{"formula": "ZrNiSi", "sg": "P-62m", "xc": "HISS+SOC", "density of states within about 0.2 eV of the Fermi energy [states/eV per atom]": 0.276}
{"formula": "ε-dititanium nitride", "sg": "P4₂/mnm", "case": "-2.4% biaxial strain in the (100) plane", "xc": "r²SCAN+D3(BJ)", "remark": "doubtful: the average over energy may be far from the value at the Fermi level itself, and can even change the other way", "density of states within about 0.2 eV of the Fermi energy [states/eV per atom]": 0.437}
{"formula": "LaPt2Sn2", "sg": "P4/nmm", "xc": "DFT-PBEsol", "density of states within about 0.2 eV of the Fermi energy [states/eV per atom]": 0.557}
{"formula": "tetragonal Ni₂CoRu₅", "sg": "I4/mmm", "case": "at 16 GPa", "xc": "DFT (r2SCAN)", "density of states within about 0.2 eV of the Fermi energy [states/eV per atom]": 0.971, "spin polarization near the Fermi level [%]": 4.36, "maximum local spin moment [μ_B]": 1.585}
{"formula": "cubic ZnCoMnMo", "sg": "F4̄3m", "xc": "DFT (r2SCAN)", "density of states within about 0.2 eV of the Fermi energy [states/eV per atom]": 0.347, "⟨vF⟩ [10⁵ m/s]": 1.963}
{"formula": "tetragonal AuCoBa₂N", "sg": "P4/mmm", "case": "+1% biaxial strain in the (001) plane, other dimensions held", "xc": "vdW-DF-cx", "density of states within about 0.2 eV of the Fermi energy [states/eV per atom]": 0.489}
{"formula": "InGa2Se4", "sg": "P-42m", "case": "+2.4% biaxial strain in the (100) plane", "xc": "BEEF-vdW", "density of states within about 0.2 eV of the Fermi energy [states/eV per atom]": 0.348, "strain energy Es [meV atom⁻¹]": 0.683, "mean biaxial stress (tension positive) [GPa]": 0.124}
{"formula": "trigonal AlSe₂", "sg": "P3̄m1", "xc": "r²SCAN+rVV10", "density of states within about 0.2 eV of the Fermi energy [states/eV per atom]": 0.622, "⟨vF⟩ [10⁵ m/s]": 5.450}